First-principles data

H_Ir defect 3.5 Å beneath the Si-terminated (011) surface of IrSi, axes b < a < c, H sits at the side of the vacancy, whose formation is included; BEEF-vdW on rescaled rev-vdW-DF2 geometries (remark: the same calculation in rev-vdW-DF2 missed its lab check on pure metals); energy to substitute H for Ir, with H from ½ H2(g) and Ir returned to Ir(s) 1.89 eV